Computed values

According to HSE06 on r2SCAN geometries, an O atom (bonded to 3 Ga; 3.43 Å from the defect) at interstitial H (charge -1; as a hydroxyl; nearest metals Ga at 2.4 Å, Zn at 2.5 Å, Zn at 2.5 Å, Ga at 2.6 Å and Ga at 2.7 Å) in a-Ga-Zn-O (cation ratio Ga:Zn = 5:1) (remark: such values missed their lab check; a learned potential made the glass; metals trap two of the electrons; includes a lasting rearrangement of the glass) has a quadrupole coupling C_Q of ¹⁷O of 4.99 MHz.

At the rev-vdW-DF2//r2SCAN+rVV10 level, the etch step (*O)3SiCl + HCl(g) + H2O(g) → (*O)2SiCl2 + *OH + H2O(g) (HCl breaking the Si-O back bond, with H2O as the proton's relay) on (101) surface of α-cristobalite SiO$_{2}$ with a single-silanol density of 4.9 nm⁻² (1.63 nm² surface cell) (remark: r2SCAN+rVV10 missed its lab check on barriers; a higher saddle may lie on the way; a lower path may exist; a proton is already shared or passed in the adsorbed state) shows an activation barrier (from the adsorbed state) of 2.17 eV.

At the optB88-vdW//rev-vdW-DF2 level, SiCl$_{2}$* dissociation to SiCl* and Cl* on the Co/Si-terminated CoSi(100) surface at a preadsorbed O coverage of 10.2 nm⁻² (surface cell area 1.17 nm²) (remark: the same calculation in rev-vdW-DF2 missed its lab check on clean surfaces' barriers; the surface itself rearranges; the layer rearranges into a lower form than its reference; the saddle has no imaginary mode on a rigid slab; counts from the reactant's rearranged layer; may include a further rebuilding of the surface; the top lies below the separated reactants or products) shows an activation barrier from the adsorbed reactant of -0.01 eV.

At the RPBE//rev-vdW-DF2 level, the reaction cyclo[CCH(O)CH2CH2CHCHCH2CH2]* + O* → cyclo[CCH(O)CH2CH2CCHCH2CH2]* + OH* on Ir(100) (remark: not checked against measurements) shows a reaction energy (each species adsorbed separately) of -0.59 eV.

According to r2SCAN meta-GGA, Ti diffusion along the Σ3(111)[1-10] symmetric tilt GB in fcc Cu (remark: this method missed its lab check) has a segregation energy from its most stable site in bulk Cu (negative if bound) of 0.02 eV.

According to r2SCAN meta-GGA, brittle cleavage parallel to the (100) crystallographic plane of ZrBaO$_{3}$ [Pm-3m, no. 221] (cubic perovskite (Pm-3m)) (remark: this method missed its lab check; may depend on the slab's thickness; leaves out plastic flow and lattice trapping) has a Griffith mode-I fracture toughness (lowest over the crack front's directions) of 0.79 MPa m^0.5 and a Griffith mode-I fracture toughness (highest over the crack front's directions) of 0.80 MPa m^0.5.

At the r2SCAN meta-GGA level, an O atom (bonded to 1 In and 3 Ga at 1.86 to 2.45 Å) in a-In-Ga-O (cation ratio In:Ga = 1:2) (quenched sample no. 5, free of defects) (remark: such values missed their lab check; a learned potential made the glass; the sign means little, as η is near 1) shows a quadrupole coupling C_Q of ¹⁷O of -2.58 MHz and a field-gradient asymmetry η of 0.90.

At the r2SCAN on PBEsol geometries level, Al randomly substituted for Co in AlCo [Pm-3m, no. 221] (24% Co-site defects, equivalent to 11.8 in every 100 lattice sites, spins initialized ferromagnetically) (remark: this functional tends to overestimate metals' moments) shows a mean size of an atom's magnetic moment of 0.25 μB and a largest size of an atom's magnetic moment of 0.92 μB.

According to r2SCAN meta-GGA, an O atom (bonded to 3 In and 1 Ga; 3.82 Å from the defect) at an O vacancy holding two H (charge 0; as two H on metals; the missing O was bonded to 1 In and 2 Ga; nearest metals Ga at 2.1 Å, In at 2.1 Å, Ga at 2.4 Å, Ga at 3.2 Å and In at 3.7 Å) in a-InGaZnO (In:Ga:Zn = 3:2:1) (remark: such values missed their lab check; a learned potential made the glass) has a quadrupole coupling C_Q of ¹⁷O of 2.35 MHz and a field-gradient asymmetry η of 0.78.

At the r2SCAN meta-GGA level, the Ba$_{Hf}$-Ba$_{Hf}$ complex in monoclinic HfO$_{2}$ (lowest-energy structure taken separately for each charge) (remark: not checked against measurements) shows a relaxation volume (charge -4, Fermi level at the valence band top) of 23.8 Å³, a relaxation volume (charge -4, Fermi level at the conduction band bottom) of 20.3 Å³, a slope of the formation energy with tensile biaxial strain in the (001) plane (charge -4, Fermi level at the valence band top) of -809 meV/% and a slope of the formation energy with tensile strain under uniaxial stress along [100] (charge -4, Fermi level at the valence band top) of -241 meV/%.

According to PBEsol on HSE06 geometries, a Mn$_{Ti}$ center in tetragonal TiSrO$_{3}$ [I4/mcm, no. 140] (charge 0, spin 3/2, about C1 symmetry, nucleus: Sr with 12 O at 2.67 to 2.88 Å, 3.34 Å from the atom with the most spin, mean of 6 alike) (remark: some of the distortion may be the host's own; its structure isn't quite that of the measured centre) has a quadrupole coupling eQVzz/h of ⁸⁷Sr of 2.20 MHz and a net spin on the atom (in its Voronoi cell) of 0.003 electrons.

At the PBEsol + non-self-consistent spin-orbit coupling on rescaled r2SCAN geometries level, a free-standing (100) slab, 1.91 nm thick, of OsSi [Pm-3m, no. 221] (13-atomic-layer slab, Si termination on both surfaces, 300 K, current ∥ [010]) (remark: not checked against measurements; functionals differ widely on its moments; run without spin, though it may be magnetic) shows a ballistic conductance per width of 15.5 G₀/nm, a ballistic conductance per cross-sectional area of 0.631 ×10¹⁵ S/m², a ratio to the bulk's ballistic conductance per area of 1.78 and a ratio to the bulk's conductivity (at the same constant relaxation time) of 1.01.

According to HSE06 hybrid DFT, Mg on Si's site next to interstitial H in beta-Si3N4 [P63/m] (net spin 1 μB at charge 0 and 0 μB at charge -1, in a metastable form at charge 0) (remark: such energies were too low in their lab check) has a vertical emission energy if radiative (electron capture at charge 0) of 4.47 eV and a vertical photoionization energy (hole release from charge 0) of 1.30 eV.

According to PBEsol on HSE06 geometries, Ni on Si's site in Si2N2O [Cmc21] (charge 0, spin 2, about C1 symmetry, nucleus: Si with 1 O at 1.61 Å and 3 N at 1.71 to 1.75 Å, 3.09 Å from the atom with the most spin) has a net spin on the atom (in its Voronoi cell) of 0.012 electrons.

At the r2SCAN meta-GGA level, I trapped at a vacancy of Ir in IrAl [Pm-3m] (I next to 8 Al and 6 Ir) (remark: the real crystal is probably full of vacancies, unlike this ideal one; rough, from a coarse k-mesh) shows a relaxation volume of 15.9 Å³.

According to PBEsol on rescaled r2SCAN geometries, the V_Ta–S complex in TaC [Fm-3m, no. 225] (remark: not checked against measurements; the small cell strains the interstitial, raising its energy) has a log10 of the vacancies per host atom needed to trap half of the S (100 °C) of -69.1, a log10 of the vacancies per host atom needed to trap half of the S (400 °C) of -38.6 and a log10 of the vacancies per host atom needed to trap half of the S (800 °C) of -24.4.

According to LC-ωPBE-D3(BJ)/SMD//B3LYP-D4 with no outer waters, the aqueous conversion of [Ti(C4H5O6)(OH)2(H2O)2]⁺ (distorted octahedral, singlet, ligand bound by 1 alcohol O and 1 alcohol OH, protonated at carboxyl O ×2 and coordinated alcohol O) to [Ti(C4H5O6)(OH)2(H2O)3]⁺ (octahedral, singlet, ligand bound by 1 carboxyl O, protonated at alcohol O ×2 and carboxyl O) (balanced by liquid water; ligand, in any protonation state: L-tartrate) (remark: not checked against measurements) has a standard Gibbs energy change at 25 °C of 14.8 kJ/mol.

At the optB88-vdW//rev-vdW-DF2 level, surface-bound W(c-CCHCHCHCHCH) on W (110) (remark: the same calculation in rev-vdW-DF2 missed its lab check; an adsorbate's ring lies on the surface, and has nearly left its metal) shows a formation energy (against W(s), CH4(g) and H2(g)) of 5.47 eV.

At the DFT (PBEsol) level, an fcc Al bicrystal with Σ9 (221)[1-10] symmetric tilt grain boundaries (cutoff 450 eV, 80-site bicrystal, shortest transverse dimension 5.6 Å, GBs spaced 14 Å, strained in tension along the normal at 0 K with transverse lattice vectors frozen) (remark: not checked against measurements; a rearranged structure's, as it gave way in part first, so it may depend much on the loading steps; usually a few % past an instability) shows an ideal tensile strength (the highest normal stress) of 9.3 GPa.

According to HSE06 ΔSCF on r2SCAN geometries, the V$_{P}$-Zn$_{Ga}$ complex in zinc-blende GaP [F-43m, no. 216] (charge 0, atom: Ga with 3 P at 2.39 to 2.47 Å and 1 Ga at 3.07 Å, 2.0 Å from the defect) (remark: such values missed their lab check, which had only other elements; one k-point can split like atoms by about 0.3 eV) has a core-level Ga 2p binding-energy shift (relative to the perfect crystal) of -0.12 eV.

According to RPBE on rescaled r2SCAN geometries, a freestanding NW (wire axis ∥ [100], D = 0.83 nm) of AlNb$_{3}$ [Pm-3n, no. 223] (16 atoms/cell, cell formula Al$_{4}$Nb$_{12}$) has a largest atomic magnetic moment of 0.33 μB, a lowest atomic magnetic moment (negative if opposed to the largest) of -0.24 μB and a net sum of the atomic magnetic moments (per 16-atom cell) of 0.08 μB.

At the ωB97X-D3(BJ) level, the insertion channel of the gas-phase GeH$_{2}$ + SiBr$_{4}$ reaction leading to GeH$_{2}$BrSiBr$_{3}$ shows a Si-Br distance (broken bond, in the product) of 3.68 Å, a Si-Br Mayer bond order (broken bond, in the product) of 0.04, a Si-Ge distance (new bond in the product) of 2.35 Å, a Si-Ge Mayer bond order (new bond in the product) of 0.93, a Ge-Br distance (new bond in the product) of 2.30 Å and a Ge-Br Mayer bond order (new bond in the product) of 1.01.

According to binary-encounter-Bethe (BEB) theory on G0W0 levels//ωB97X-D3(BJ), gaseous GeH2(CF3) (name: dihydrido(trifluoromethyl)germanium) (remark: not checked against measurements) has an electron energy at the peak of the ionization cross section of 90 eV.

At the r2SCAN+rVV10 on rescaled rev-vdW-DF2 geometries level, a layer of atomic H on the stepped Rh(211) surface (9.9 H atoms/nm²) (remark: the same calculation in rev-vdW-DF2 missed its lab check on pure metals; the slab may have a lower magnetic state) shows a mean adsorption energy per H atom (H taken from gaseous ½ H2, negative if exothermic) of -0.61 eV.